Ag1 In2 Na1 Se4 [R-3m, no. 166] (temperature: 300) was studied in Boltzmann equation in r2SCAN, where its mean lattice thermal conductivity at 300 K by the Boltzmann equation in r2SCAN equals 0.90 W/(m K), its lattice thermal conductivity in its worst direction at 300 K by the Boltzmann equation in r2SCAN equals 0.51 W/(m K), its ratio of the best direction's lattice thermal conductivity to the worst's at 300 K by the Boltzmann equation in r2SCAN equals 2.16, its mean width of the phonons, as a share of their frequency, at 300 K by the Boltzmann equation in r2SCAN equals 7.47 % and its share of the lattice thermal conductivity that is tunnelling between modes at 300 K by the Boltzmann equation in r2SCAN equals 34.63 %. Within r2SCAN, Mn1 P7 Zn1 [P1, no. 1] is found to have a density of 3.97 g/cm³, an energy above competing phases of 98 meV/atom and a cohesive energy of 3.36 eV/atom.